We ran BEEF-vdW on Ba$_{2}$Zn$_{3}$ (R$\bar{3}$m, rhombohedral) (on the lattice of Ba2Au3) and found that its average DOS within approximately ±0.2 eV of the Fermi level is 1.167 states/eV per atom. We ran PET-OMat-S (machine-learned potential) on Mn$_{4}$Co$_{4}$BiSb$_{3}$ (P$\bar{4}$3m, cubic) (on the lattice of Mn4Rh4BiSb3) (remark: without LO-TO splitting) and found that its highest Γ-point phonon frequency is 170 cm^-1. We ran HSE on beryllia (P4$_{2}$/mnm, tetragonal) (-2% uniaxial strain along [110]) and found that its unit-cell parameter a is 4.559 angstrom, its unit-cell parameter c is 2.689 angstrom, its mass per unit volume is 2.973 g/cm^3, its mean nearest-neighbour (NN) spacing is 1.609 angstrom, its minimum first-shell coordination distance d$_{min}$ of Be is 1.603 angstrom and its longest center-to-vertex distance in the Be coordination polyhedron is 1.657 angstrom. In experiments on unstrained BeO (rutile, P42/mnm), the density is 2.69 g/cm³ (high-temperature form, above about 2050 C). In experiments on unstrained BeO (β, P42/mnm), a = 4.75, c = 2.74 Å (high-temperature phase, prepared at 2100 C, X-ray diffraction). When Y$_{3}$ScS$_{4}$ (Pm$\bar{3}$m, cubic) is calculated with r²SCAN, the longitudinal wave speed c$_{L}$ in a polycrystal is 6.094 km/s, the aggregate shear-wave velocity V$_{S}$ is 3.316 km/s and the Debye temperature Θ$_{D}$ from the average sound velocity is 403.2 K. When K$_{2}$PdTe$_{2}$ (Immm, orthorhombic) is calculated with HSE, the calculated E$_{g}$ is 0.91 eV. When LiTl$_{4}$F$_{5}$ (I4/m, tetragonal) is calculated with GGA-PBEsol (remark: without LO-TO splitting), the highest Γ-point phonon frequency is 419 cm^-1. We ran BEEF-vdW on Sc2PbGe (Pm) and found that its average DOS within approximately ±0.4 eV of the Fermi level is 0.616 states/eV per atom and its excess enthalpy over a mechanical mixture of Cmcm ScPb and Cmcm ScGe is 85.39 meV per atom. When theta-Al2O3 (C2/m) (+1% biaxial strain in the (001) plane) is calculated with GGA-PBEsol, the calculated minimum vertical band gap is 4.654 eV. Experimentally, unstrained Al2O3 (α (sapphire), R-3c) has a band gap of 8.8 eV. We ran GGA-PBEsol on BeZnCd$_{2}$SeTe$_{3}$ (Amm2, orthorhombic) (remark: doubtful) and found that its average electronic part of the relative permittivity is 8.445 and its zero-frequency electronic refractive index (directional average) is 2.906. We ran GGA-PBEsol on NdRh2Pt3 (Cmmm) (remark: doubtful) and found that its average DOS within approximately ±0.4 eV of the Fermi level is 1.607 states/eV per atom. We ran GGA-PBEsol on CdAg (I4$_{1}$/amd, tetragonal) and found that its resistivity ρ at 300 K is 4.0 μΩ-cm. When CdAg (Pm-3m) is measured, the resistivity is 6.6 μΩ cm (298 K). We ran N12 on AuPd$_{2}$Sn (P4/mmm, tetragonal) (on the lattice of AuAg2Sn) and found that its average DOS within approximately ±0.2 eV of the Fermi level is 0.505 states/eV per atom, its avg. Fermi velocity v$_{F}$ is 5.305 10⁵ m/s, its Drude plasma energy ħω_p averaged over directions is 5.215 eV, its intraband plasma energy for polarisation parallel to the basal plane is 4.750 eV, its ħω_p,c is 6.038 eV and its directionally averaged resistivity–mean free path product is 11.82 10⁻¹⁶ Ω m².